First-principles data

Ta in Im-3m, S trapped at a vacancy, S next to 5 Ta / DFT (r2SCAN) / nearest S–Ta separation 2.54 Å / off-center displacement of S from the vacancy at the nearest ideal Ta site 0.75 Å